DFT results

Calculations on ZnMgO₂ in P4/mmm with PBE yield a calculated band gap of 1.47 eV. When Mg0.5Zn0.5O (alloy) is measured, the band gap is 4.5 eV (film).

With PBEsol, we obtain for the (11-20) surface of TaNbC2 in P-6m2 (4.5 Å film) a work function of 3.99 eV.

Calculations on CoNi2 in P-3m1 with PET-OMat-S (machine-learned potential) yield a formation energy of 0.00 eV/atom.

Calculations on the (0001) facet of sapphire (Al₂O₃) (film thickness 8.7 Å) with SevenNet-l3i5 (machine-learned potential) yield a surface energy of 1.54 J/m2. Experimentally, Al2O3 (R-3c) has a mean surface energy of 1 J/m² (from equilibrium with liquid nickel, sessile drop).

Calculations on neutral v_{Si} (next to 4 Si) in GeSi₂ in I-4m2 (30-atom host supercell) with PBEsol yield a mean outward shift of the defect site's first shell of neighbours of -0.400 Å and a largest shift of a host atom of 0.410 Å.

With PET-MAD-S 1.6+D3(BJ) (machine-learned potential), we obtain for Ge_{Al} in In₃AlP₄ in P-43m (1-in-4 replacement) a substitution energy of 1.59 eV.

With PBEsol, we obtain for a neutral C interstitial in Fe2VN3 in P3m1 (24-atom cell, from the pure elements) (remark: doubtful) a formation energy of 2.82 eV.

With rev-vdW-DF2, we obtain for a sheet of SnCuO2 in Cm (2 layers) a cleavage energy of 0.39 J/m2.